According to r2SCAN+rVV10, the band of the bend of CH bonded to two C and Ru (mixed with the Si-O stretch of OH bonded to Ru and Si; the 5th highest in wavenumber of 5 such; 7 modes per cell) at the reacting site before the step O-Ru(C5H5)* + H2O → O-Ru(OH)* + CpH (earlier: RuCp2 binds at O-H and loses Cp as CpH) on alpha-cristobalite SiO2 (101) surface carrying 4.9 × 10¹⁴ single silanols/cm² (cell area 1.6 nm²) (remark: not checked against measurements) has an IR intensity per cell from the dynamic dipole normal to the surface of 83 km/mol.